Crystal  Space group  System  expt.  Theory  Remark  Calculated band gap [eV]
NTiZr(001) surface  C2/m, #12  9.9 Å thick film  -  r2SCAN+SOC  -  0.00
AsNbO4  P-1, #2  free-standing 2D crystal, number of layers: 2  -  r2SCAN+D3(BJ)-ATM  -  3.13
CY2  P-3m1, #164  -  CY2 (R-3m): band gap 0 eV (metallic, no gap)  r2SCAN  -  0.00
Ta3W5(110) surface  P4/mmm, #123  6.8 Å thick film  -  HSE06  -  0.00
Al2Mg3Pd4(10-10) surface  P-3m1, #164  11.3 Å thick film  -  PBEsol  -  0.00
Al2GaGeRhSc3Sn  Pm, #6  -  -  HSE12  -  0.00
BiInMg2(100) surface  Pmmn, #59  8.0 Å thick film  -  HSE06  -  0.00
Bi5SbTe9  Cm, #8  -  -  LDA  -  0.34
O8Sn3Zr  Immm, #71  -  -  r2SCAN  -  2.48
Au2Ba5Rh(100) surface  Pbam, #55  9.0 Å thick film  -  HISS  -  0.00
Ag2Au2Mg3(0001) surface  R-3m, #166  6.7 Å thick film  -  HISS  -  0.00
Cu2GaInSe2Te2(100) surface  C2, #5  8.8 Å thick film  -  HISS+SOC  -  1.91
AuCo2NaO4  C2/m, #12  -  -  r2SCAN+rVV10  doubtful  0.98
RbSnCl3  P21/m  (100) surface, 10.9 Å film  -  LDA  -  3.32
Fe7Ni2  -  (0001)-oriented film, around 7 Å thick, {111} surface in the parent cubic setting, substitutional Mn on the outermost Fe sites  -  HISS  -  0.00
scheelite-type EuO4V(001) surface  -  8.5 Å thick film  -  HSE06  -  2.75